Task: estimate the PBEsol on rescaled r2SCAN geometries result for an excess hydrogen atom in a-MoN (averaged over structural models, half occupation of the deepest site at equilibrium with ideal-gas H2) (remark: not checked against measurements; a learned potential made the glass).
Answer: log10 of the gas pressure in bar (25 °C) -6.7, log10 of the gas pressure in bar (100 °C) -4.0 and log10 of the gas pressure in bar (400 °C) 0.9